DFT results

Task: estimate the transition-state theory on optB88-vdW//r²SCAN+rVV10 result for the reaction MoOCl4 → MoOCl3* + Cl* at a full inhibitor layer of ethanol (bound by EtOH → C2H5O* + ½ H2; 6.7 per nm²) on clean tungsten (110) surface (1.48 nm² periodic slab, gas held at 10 Pa) (remark: not checked against measurements; each molecule is taken to wait as the bound ion; from a constrained structure, not a true saddle; includes a rearrangement of the surface; the adsorbed precursor is ionized, so this holds only at about one per cell; the top may be a constrained point on the way into the layer; with estimated vibrations).
Answer: log10(net TOF / s⁻¹) at 250 °C, without competing reactions -7.7, log10(net TOF / s⁻¹) at 400 °C, without competing reactions -3.3 and log10(net TOF / s⁻¹) at 550 °C, without competing reactions -2.5

Task: estimate the transition-state theory on r²SCAN+rVV10 result for the reaction [C2H3O2]* + Hf(NMe2)4 → NMe2* + [C2H3O2]Hf(NMe2)3* (Hf(NMe2)4 = tetrakis(dimethylamido)hafnium) at a full inhibitor layer of acetic acid (bound by AcOH + OH* → C2H3O2* + H2O; 4.1 per nm²) on amorphous MoO3 with 4.1 OH per nm² (a model of molybdenum's native oxide) (1.46 nm² cell, gas at 10 Pa) (remark: not checked against measurements; a lower path may exist; a structure isn't fully relaxed; from a constrained structure, not a true saddle; includes a rearrangement of the surface; one patch of a glass that a learned potential made; the product can fall back, so it assumes a further step that takes 1 s; the reference layer relaxed to a lower form; with estimated vibrations).
Answer: log10(net TOF / s⁻¹) at 150 °C, without competing reactions -4.1, log10(net TOF / s⁻¹) at 250 °C, without competing reactions -4.5 and log10(net TOF / s⁻¹) at 350 °C, without competing reactions -6.4

Task: estimate the transition-state theory on ωB97M-V//r²SCAN+rVV10 result for the reaction O-[C5H15N2Si]* + Hf(NMe2)4 → O-Hf(NMe2)3* + [C5H15N2Si]NMe2 (Hf(NMe2)4 = tetrakis(dimethylamido)hafnium) at a full inhibitor layer of tris(dimethylamino)(methyl)silane (bound by SiMe(NMe2)3 + H* → SiC5H15N2* + C2H7N; 1.4 per nm²) on amorphous SiO2 with 4.1 OH per nm² (1.45 nm² cell, gas at 10 Pa) (remark: not checked against measurements; from a constrained structure, not a true saddle; one patch of a glass that a learned potential made; the separated products may be too high; the slab has a lower form; the true top may be higher; with estimated vibrations).
Answer: log10(net TOF / s⁻¹) at 150 °C, without competing reactions -11.5, log10(net TOF / s⁻¹) at 250 °C, without competing reactions -10.4 and log10(net TOF / s⁻¹) at 350 °C, without competing reactions -9.6

Q: What does transition-state theory on optB88-vdW//r²SCAN+rVV10 give for the reaction SiMe3(NMe2) → SiC5H15N(H)* (in which the surface's O-H bond parts, with what it took from the surface in brackets; SiMe3(NMe2) = (dimethylamino)trimethylsilane) on amorphous WO<sub>3</sub> with an OH density of 4.1 nm⁻², as a model of native W oxide (1.46 nm² periodic slab, gas held at 10 Pa) (remark: r2SCAN+rVV10 missed its lab check on sticking probabilities; no saddle was found; one patch of a glass that a learned potential made; the product can fall back, so it assumes a further step that takes 1 s)?
A: The log10(net TOF / s⁻¹) at 150 °C, without competing reactions is 4.3, the log10(net TOF / s⁻¹) at 250 °C, without competing reactions is 1.6, the log10(net TOF / s⁻¹) at 350 °C, without competing reactions is -0.9 and the log10(net TOF / s⁻¹) at 450 °C, without competing reactions is -2.8.